Computed values

Formula	Space group	Case	Functional	Result
Ti₃₂Ga₄Ge₈As₄O	Amm2, orthorhombic	nonmagnetic calculation	r²SCAN	density 5.92 g/cm³; cohesive energy 4.87 eV/atom; states at Fermi level 0.523 per eV per atom
Mg3(AsO4)2	P21/c	-	r²SCAN	density 3.39 g/cm³; energy above competing phases 7 meV/atom; cohesive energy 4.81 eV/atom
Fe₃Ni₂Sb₄	P4₂/m, tetragonal	-	r²SCAN	density 7.75 g/cm³; cohesive energy 3.73 eV/atom; states at Fermi level 0.513 per eV per atom
H₂SiCO	Cmc2₁, orthorhombic	-	r²SCAN+rVV10	density 1.99 g/cm³; energy above competing phases 37 meV/atom; cohesive energy 5.08 eV/atom
Cd4Te3S	I-42m	-	r²SCAN+rVV10	density 5.62 g/cm³; energy above competing phases 17 meV/atom; cohesive energy 2.56 eV/atom
Ca₂Eu(BO₃)₂	C2/c, monoclinic	-	r²SCAN	density 4.33 g/cm³; energy above competing phases 8 meV/atom; cohesive energy 6.36 eV/atom
MnGa(AsF₆)F₆	P1, triclinic	-	r²SCAN+U+rVV10	density 4.04 g/cm³; energy above competing phases 44 meV/atom
ordered MgTe₀.₂₅Se₀.₇₅	R3m, rhombohedral	-	r²SCAN+rVV10	density 3.45 g/cm³; energy above competing phases 37 meV/atom; cohesive energy 3.56 eV/atom
SrAg₃F₆	Cmmm, orthorhombic	-	r²SCAN	density 5.18 g/cm³; energy above competing phases 57 meV/atom; cohesive energy 3.65 eV/atom
Mg₂₇Te₂₃S₄	F-43m, cubic	-	r²SCAN+rVV10	density 3.63 g/cm³; energy above competing phases 35 meV/atom; cohesive energy 3.30 eV/atom
Hf₂TiMoC₄	P2/m, monoclinic	-	r²SCAN	density 10.10 g/cm³; energy above competing phases 89 meV/atom; cohesive energy 7.47 eV/atom; states at Fermi level 0.37 per eV per atom
CsZnAlF₆	Imma, orthorhombic	-	r²SCAN+rVV10	density 4.41 g/cm³; energy above competing phases -38 meV/atom; cohesive energy 4.64 eV/atom